Calculated properties

Task: estimate the r2SCAN result for Ba2PO3N (space group Pnma).
Answer: strongest Raman line 1040 cm-1, strongest Raman line percent of area 21, strongest Raman line efficiency 61 ×10⁻⁹ per cm per sr, total Raman efficiency 290 ×10⁻⁹ per cm per sr and mean electronic permittivity 3.62